{"formula": "InAl2N3", "sg": "Cmc21", "xc": "r2SCAN", "r2SCAN electronic dielectric constant": 5.05}
{"formula": "MgBeSi2C3", "sg": "No. 194", "xc": "r2SCAN", "r2SCAN electronic dielectric constant": 7.20}
{"formula": "La2AgPO2", "sg": "No. 156", "xc": "r2SCAN", "r2SCAN electronic dielectric constant": 9.17}
{"formula": "chalcopyrite zinc silicon diarsenide", "sg": "No. 122", "expt.": "electronic permittivity = 10.308 (in the basal plane)", "xc": "r2SCAN", "r2SCAN electronic dielectric constant": 10.98}